DFT results

SnHg4S4Te (space group R3m) by optB86b-vdW → DOS near E_F (about ±0.2 eV) 0.258 states/eV per atom
ordered Nb0.5Ta0.5 (space group Cmmm) by r2SCAN+D3(BJ) → DOS near E_F (about ±0.2 eV) 1.335 states/eV per atom, mean Fermi speed 5.599 10⁵ m/s, direction-averaged Drude plasma frequency 8.827 eV, product of resistivity and electron mean free path, averaged over directions 4.215 10⁻¹⁶ Ω m²
NiRh4 (space group I4/m) by HSE03 → DOS near E_F (about ±0.2 eV) 1.110 states/eV per atom
CuRhZrSi2 (space group I-4m2) by r²SCAN → DOS near E_F (about ±0.2 eV) 0.468 states/eV per atom, direction-averaged Drude plasma frequency 3.873 eV, bare in-plane plasma frequency ω_p,ab 3.677 eV, unscreened plasma frequency along c 4.237 eV, product of resistivity and electron mean free path, averaged over directions 15.01 10⁻¹⁶ Ω m², bulk resistivity × MFP, basal plane 16.20 10⁻¹⁶ Ω m²
AgCdBaGe2 (space group I-4m2) by HSE06 → DOS near E_F (about ±0.2 eV) 0.222 states/eV per atom
ordered PtS0.5Se0.5Te (space group R3m) by HSE06 → DOS near E_F (about ±0.2 eV) 0.303 states/eV per atom
Mo5Ta (space group Cmmm), (001) plane strained biaxially by -1% by r²SCAN → DOS near E_F (about ±0.2 eV) 0.466 states/eV per atom, E_strained − E_unstrained 4.455 meV/atom, mean in-plane stress (negative in compression) -4.664 GPa
ZnAg2 (space group I4/mmm), ε_biax = +2.4% in the (100) plane, all other strains zero by HSE06 → DOS near E_F (about ±0.2 eV) 0.247 states/eV per atom, mean Fermi speed 13.35 10⁵ m/s, E_strained − E_unstrained 10.24 meV/atom, mean in-plane stress (negative in compression) 3.854 GPa
Zr3Zn (space group P6_3/mmc) by r2SCAN+SOC (remark: doubtful: the average over energy may be far from the value at the Fermi level itself, and can even change the other way) → DOS near E_F (about ±0.2 eV) 1.171 states/eV per atom
RuWN (space group C2/m) by HSE06 → DOS near E_F (about ±0.2 eV) 0.423 states/eV per atom
CuInLa2 (space group Fm-3m), constrained to the La2AgCu lattice by BEEF-vdW → DOS near E_F (about ±0.2 eV) 1.116 states/eV per atom, mean Fermi speed 2.640 10⁵ m/s
WTaS3Se (space group P3m1) by rVV10 → DOS near E_F (about ±0.2 eV) 0.443 states/eV per atom
HgCu2GeSe2Te2 (space group Fmm2), (010) plane strained biaxially by +0.8% by r2SCAN+SOC → DOS near E_F (about ±0.2 eV) 0.065 states/eV per atom
B4N3As (space group P3m1), (0001) plane strained biaxially by -1.2% by SCAN → DOS near E_F (about ±0.2 eV) 0.176 states/eV per atom
Pt3Cu (space group P63/mmc) by HSE06 → DOS near E_F (about ±0.2 eV) 0.553 states/eV per atom
Al5PdY (space group P4/mmm), constrained to the YNiAl5 lattice by HSE06 → DOS near E_F (about ±0.2 eV) 0.246 states/eV per atom